{"formula": "PtNi₄Al₅", "sg": "P4/m", "xc": "DFT-r2SCAN", "unit cell dimension a [angstrom]": 6.502, "unit cell dimension c [angstrom]": 2.902, "crystal density [g/cm³]": 7.644, "mean nearest-neighbour distance [angstrom]": 2.487, "shortest Al–X distance (X in the first shell) [angstrom]": 2.469, "largest Al–ligand distance in the first coordination shell [angstrom]": 3.061}
{"formula": "B20 PtAl", "sg": "P213", "xc": "DFT-r2SCAN", "DOS within ~0.2 eV of EF [states/eV per atom]": 0.199}